Simulation summary

a-GaZnO (Ga:Zn = 1:2), Ga atom (bonded to 4 O; 3.02 Å from the defect) at interstitial H (charge -1; as a hydroxyl; nearest metals Zn at 2.3 Å, Zn at 2.4 Å, Zn at 2.6 Å, Zn at 2.7 Å and Ga at 3.0 Å) | DFT (r2SCAN) (remark: such values missed their lab check; a learned potential made the glass; metals trap two of the electrons, and in HSE06 such forms are almost never as stable as charge +1; includes a lasting rearrangement of the glass) | quadrupole coupling C_Q of ⁷¹Ga 20.5 MHz | field-gradient asymmetry η 0.51
a-GaZnO (Ga:Zn = 5:1), Ga atom (bonded to 4 O; to 5 O without the defect; 1.98 Å from the defect) at an O vacancy (charge +2; the missing O was bonded to 4 Ga; nearest metals Ga at 2.0 Å, Ga at 2.1 Å, Ga at 2.3 Å, Ga at 2.4 Å and Ga at 3.6 Å) | DFT (r2SCAN) (remark: such values missed their lab check; a learned potential made the glass) | quadrupole coupling C_Q of ⁷¹Ga -17.7 MHz | field-gradient asymmetry η 0.11
amorphous In-Ga-Zn oxide (In:Ga:Zn = 1:2:1), Ga atom (with a share of the trapped electrons; neighbours O at 1.85, 1.88 and 1.89 Å; nearest metal Ga at 2.47 Å; 1.59 Å from the defect) at an O vacancy (charge 0; the missing O was bonded to 1 In and 2 Ga; nearest metals Ga at 1.6 Å, Ga at 1.6 Å, In at 2.9 Å, Ga at 3.1 Å and Zn at 3.1 Å) | HSE06 on r2SCAN geometries (remark: such values missed their lab check; a learned potential made the glass) | quadrupole coupling C_Q of ⁷¹Ga -16.2 MHz | field-gradient asymmetry η 0.19
a-GaZnO (Ga:Zn = 1:1), Ga atom (neighbours O at 1.82, 1.84, 1.85 and 1.85 Å; nearest metal Ga at 2.94 Å; 2.8 Å from the defect) at interstitial H (charge +1; as a hydroxyl; nearest metals Ga at 2.4 Å, Zn at 2.7 Å, Ga at 2.8 Å, Zn at 2.8 Å and Ga at 3.4 Å) | HSE06 on r2SCAN geometries (remark: such values missed their lab check; a learned potential made the glass) | quadrupole coupling C_Q of ⁷¹Ga 5.0 MHz | field-gradient asymmetry η 0.37
amorphous phase of In-Ga-Zn-O with 3:2:1 cation stoichiometry, Ga atom (bonded to 5 O; 3.76 Å from the defect) at interstitial H (charge -1; as a hydroxyl; nearest metals Zn at 2.4 Å, Zn at 2.6 Å, Ga at 2.7 Å, In at 2.7 Å and In at 3.0 Å) | HSE06 on r2SCAN geometries (remark: such values missed their lab check; a learned potential made the glass; metals trap two of the electrons, and in HSE06 such forms are almost never as stable as charge +1; includes a lasting rearrangement of the glass) | quadrupole coupling C_Q of ⁷¹Ga 10.1 MHz
a-GaZnO (Ga:Zn = 2:1), Ga atom (bonded to 4 O; 3.41 Å from the defect) at an O vacancy holding two H (charge +2; as one H on metal and a hydroxyl; the missing O was bonded to 2 Ga and 1 Zn; nearest metals Zn at 1.7 Å, Ga at 1.8 Å, Ga at 3.1 Å, Ga at 3.3 Å and Ga at 3.3 Å) | HSE06 on r2SCAN geometries (remark: such values missed their lab check; a learned potential made the glass; includes a lasting rearrangement of the glass) | quadrupole coupling C_Q of ⁷¹Ga 17.2 MHz
a-InGaO (In:Ga = 1:2), Ga atom (neighbours O at 1.86, 1.93, 2.05 and 2.11 Å; H at 1.56 Å; nearest metal Ga at 3.02 Å; 1.56 Å from the defect) at an O vacancy holding one H (charge -1; as H on metal; the missing O was bonded to 1 In and 2 Ga; nearest metals Ga at 1.6 Å, In at 1.7 Å, Ga at 2.1 Å, Ga at 3.2 Å and Ga at 3.8 Å) | DFT (r2SCAN) (remark: such values missed their lab check; a learned potential made the glass; metals trap two of the electrons, and in HSE06 such forms are almost never as stable as charge +1) | quadrupole coupling C_Q of ⁷¹Ga -33.1 MHz | field-gradient asymmetry η 0.14
amorphous phase of In-Ga-Zn-O with 3:1:1 cation stoichiometry, Ga atom (bonded to 4 O; 3.05 Å from the defect) at interstitial H (charge -1; as H on metal; nearest metals Zn at 1.6 Å, In at 2.0 Å, In at 2.7 Å, Ga at 3.1 Å and In at 3.4 Å) | DFT (r2SCAN) (remark: such values missed their lab check; a learned potential made the glass; usually not the lowest form at this charge) | quadrupole coupling C_Q of ⁷¹Ga 23.0 MHz | field-gradient asymmetry η 0.39
a-InGaO (In:Ga = 3:1), Ga atom (bonded to 5 O; 2.88 Å from the defect) at interstitial H (charge -1; as H on metal; nearest metals Ga at 1.7 Å, In at 2.3 Å, Ga at 2.9 Å, Ga at 3.2 Å and In at 3.3 Å) | HSE06 on r2SCAN geometries (remark: such values missed their lab check; a learned potential made the glass; usually not the lowest form at this charge; the sign means little, as η is near 1) | quadrupole coupling C_Q of ⁷¹Ga -12.2 MHz
a-InGaO (In:Ga = 1:5), Ga atom (bonded to 5 O at 1.83 to 2.28 Å), defect-free, melt-quenched sample 4 | LAK on r2SCAN geometries (remark: such values missed their lab check; a learned potential made the glass) | quadrupole coupling C_Q of ⁷¹Ga -16.4 MHz
a-GaZnO (Ga:Zn = 1:5), Ga atom (bonded to 4 O; 2.43 Å from the defect) at interstitial H (charge -1; as a hydroxyl; nearest metals Ga at 2.4 Å, Zn at 2.6 Å, Zn at 2.7 Å, Zn at 2.8 Å and Zn at 2.8 Å) | LAK on r2SCAN geometries (remark: such values missed their lab check; a learned potential made the glass; metals trap two of the electrons, and in HSE06 such forms are almost never as stable as charge +1; includes a lasting rearrangement of the glass) | quadrupole coupling C_Q of ⁷¹Ga -21.7 MHz
amorphous In-Ga oxide (In:Ga = 2:1), Ga atom (bonded to 4 O; 3.71 Å from the defect) at interstitial H (charge -1; as H on metal; nearest metals In at 1.8 Å, In at 2.0 Å, Ga at 2.7 Å, In at 3.5 Å and In at 3.6 Å) | HSE06 on r2SCAN geometries (remark: such values missed their lab check; a learned potential made the glass; usually not the lowest form at this charge; includes a lasting rearrangement of the glass) | quadrupole coupling C_Q of ⁷¹Ga 17.1 MHz
amorphous phase of In-Ga-Zn-O with 2:3:1 cation stoichiometry, Ga atom (bonded to 4 O; 3.11 Å from the defect) at interstitial H (charge -1; as H on metal; nearest metals Ga at 1.5 Å, Ga at 2.4 Å, Ga at 2.8 Å, Ga at 3.1 Å and Ga at 3.3 Å) | DFT (r2SCAN) (remark: such values missed their lab check; a learned potential made the glass; usually not the lowest form at this charge; includes a lasting rearrangement of the glass) | quadrupole coupling C_Q of ⁷¹Ga -19.4 MHz | field-gradient asymmetry η 0.59
a-InGaO (In:Ga = 1:1), Ga atom (bonded to 4 O; 3.04 Å from the defect) at an O vacancy holding two H (charge 0; as two H on metals; the missing O was bonded to 3 In and 1 Ga; nearest metals In at 1.9 Å, In at 2.1 Å, Ga at 2.4 Å, In at 2.5 Å and In at 3.9 Å) | DFT (r2SCAN) (remark: such values missed their lab check; a learned potential made the glass) | quadrupole coupling C_Q of ⁷¹Ga -27.7 MHz | field-gradient asymmetry η 0.73
amorphous In-Ga-Zn oxide (In:Ga:Zn = 4:1:1), Ga atom (bonded to 4 O at 1.84 to 1.87 Å), defect-free, quenched sample 7 | r2SCAN with semicore states (remark: such values missed their lab check; a learned potential made the glass) | quadrupole coupling C_Q of ⁷¹Ga -19.8 MHz
amorphous phase of In-Ga-Zn-O with 10:1:1 cation stoichiometry, Ga atom (bonded to 4 O; 2.89 Å from the defect) at an O vacancy holding two H (charge 0; as two H on metals; the missing O was bonded to 2 In and 1 Ga; nearest metals In at 1.8 Å, In at 2.1 Å, Ga at 2.9 Å, In at 3.2 Å and In at 3.5 Å) | HSE06 on r2SCAN geometries (remark: such values missed their lab check; a learned potential made the glass) | quadrupole coupling C_Q of ⁷¹Ga 21.9 MHz
amorphous phase of In-Ga-Zn-O with 2:1:3 cation stoichiometry, Ga atom (bonded to 4 O; 2.49 Å from the defect) at an O vacancy holding one H (charge -1; as H on metal; the missing O was bonded to 2 In and 2 Zn; nearest metals Zn at 1.7 Å, In at 1.8 Å, Zn at 2.0 Å, In at 2.4 Å and In at 3.5 Å) | DFT (r2SCAN) (remark: such values missed their lab check; a learned potential made the glass; it may ionize in a larger cell; metals trap two of the electrons, and in HSE06 such forms are almost never as stable as charge +1) | quadrupole coupling C_Q of ⁷¹Ga 20.0 MHz | field-gradient asymmetry η 0.77
amorphous phase of In-Ga-Zn-O with 2:1:2 cation stoichiometry, Ga atom (bonded to 4 O; 2.67 Å from the defect) at an O vacancy with one H 3.5 Å away (charge -1; as H on metal; the missing O was bonded to 2 In and 1 Zn; the metals nearest to the vacant site are In at 1.6 Å, Zn at 1.7 Å, Zn at 1.8 Å, In at 3.6 Å and Zn at 4.0 Å) | DFT (r2SCAN) (remark: such values missed their lab check; a learned potential made the glass; metals trap two of the electrons, and in HSE06 such forms are almost never as stable as charge +1) | quadrupole coupling C_Q of ⁷¹Ga 14.9 MHz | field-gradient asymmetry η 0.58
amorphous phase of In-Ga-Zn-O with 1:4:1 cation stoichiometry, Ga atom (bonded to 5 O; 3.42 Å from the defect) at interstitial H (charge -1; as H on metal; nearest metals In at 1.8 Å, In at 3.0 Å, Ga at 3.1 Å, Ga at 3.2 Å and Ga at 3.2 Å) | LAK on r2SCAN geometries (remark: such values missed their lab check; a learned potential made the glass; usually not the lowest form at this charge; includes a lasting rearrangement of the glass) | quadrupole coupling C_Q of ⁷¹Ga 10.9 MHz
amorphous Ga2O3 (a-Ga2O3), Ga atom (bonded to 5 O; 3.79 Å from the defect) at interstitial H (charge +1; as a hydroxyl; nearest metals Ga at 2.3 Å, Ga at 2.4 Å, Ga at 2.7 Å, Ga at 2.7 Å and Ga at 3.0 Å) | HSE06 on r2SCAN geometries (remark: such values missed their lab check; a learned potential made the glass; the sign means little, as η is near 1) | quadrupole coupling C_Q of ⁷¹Ga -20.9 MHz
amorphous phase of In-Ga-Zn-O with 1:1:2 cation stoichiometry, Ga atom (bonded to 4 O; 3.82 Å from the defect) at an O vacancy holding one H (charge -1; as H on metal; the missing O was bonded to 2 In and 2 Zn; nearest metals Zn at 1.7 Å, Zn at 2.0 Å, In at 2.1 Å, In at 2.1 Å and In at 3.1 Å) | DFT (r2SCAN) (remark: such values missed their lab check; a learned potential made the glass; it may ionize in a larger cell; metals trap two of the electrons, and in HSE06 such forms are almost never as stable as charge +1) | quadrupole coupling C_Q of ⁷¹Ga 15.2 MHz | field-gradient asymmetry η 0.79
amorphous In-Ga-Zn oxide (In:Ga:Zn = 1:3:6), Ga atom (bonded to 4 O at 1.82 to 1.88 Å), defect-free, quenched sample 7 | LAK on r2SCAN geometries (remark: such values missed their lab check; a learned potential made the glass) | quadrupole coupling C_Q of ⁷¹Ga -14.0 MHz